Crystal, System, Method, Remark, Share of the named motion in the band [%]
(101) surface of α-cristobalite SiO2 with 4.9 Q³ silanols/nm², "band of the antisymmetric Mo-Cl stretch of Cl bonded to Mo (mixed with the skeletal bend at Mo bonded to two Cl, N and two O; one mode per cell) at the reacting site after the step O-MoOCl3* + NH3 → O-MoOCl2(NH2)* + HCl (earlier: MoOCl4 binds at O-H and loses Cl as HCl), simulation cell of 1.6 nm²", r²SCAN+rVV10, "the product may have lower forms; less sure, as it couples to atoms that were held", 40